DFT results

strontium nickel copper germanide (SrNiCuGe) in No. 186; r²SCAN; formation energy per atom -0.4 eV per atom
ordered Zr0.5Ti0.5Si in No. 31; r²SCAN; lattice parameter a 3.716 Å; unit-cell parameter b 6.753 Å; unit-cell parameter c 5.173 Å; D_calc 4.996 g/cc; average nearest-neighbor distance 2.535 Å; avg. distance from Ti to its 7 NNs 2.648 Å
zinc carbide (Zn2C3) in No. 12; LDA; harmonic mean of the directional hole effective masses 0.519 m_e
Y8ON in No. 5, (1,1) superlattice; r2SCAN-L; mean density of states in a window of roughly ±0.4 eV centred on EF 1.337 states/eV per atom